r2SCAN on r2SCAN+rVV10 geometries run on β-Si3N4 (0001) facet functionalized with NH2 at 6.0/nm² and NH at 6.0/nm², Hf atom (in H7HfIN3Si; bonded to 3 N, and to 4 N of the surface) of the adsorbed product of the step Hf-N-H* + SiH2I2 → Hf-N-SiH2I* + HI (earlier: HfCl4 binds at N-H and loses Cl as HCl, then NH3 replaces the grafted group's Cl with NH2, releasing HCl (three times)), at a coverage of 0.67/nm² (remark: the product may have lower forms) finished: ground-state q_Bader(Hf) = 2.51 e, Hf Bader charge (core-hole state, incl. hole charge) = 2.55 e, extra electrons in the adsorbate's Bader volumes with the core hole relative to the ground state (overestimate of charge transfer) = 0.46
PBE0-D3(BJ)//ωB97X-D3(BJ) run on gaseous GeMe2I2, name: diiododimethylgermane (remark: not checked against measurements; probably a little low, as the bonds to iodine come out too short) finished: negative-ion vertical detachment energy = 2.49 eV
r2SCAN+rVV10 run on atomic O on the (10-10) surface of GaN whose topmost Ga and N atoms each carry one NH2 and one H, respectively, surface coverage 1.01 /nm² (remark: not checked against measurements; at best metastable, as a reacted form is lower in r2SCAN+rVV10) finished: electronic adsorption energy ΔE_ads, exothermic negative = -2.81 eV, Ead referenced to 0.5 O2 = 0.02 eV
LAK on r2SCAN geometries run on hafnium-doped P6₃mc ZnO with 1.39% substitution on the zinc sublattice (5.9×10²⁰ dopant atoms/cm³), periodically doped with neutral impurities, r2SCAN cell parameters from before doping, excluding SOC (remark: not checked against measurements) finished: no. of mobile electrons per dopant atom = 2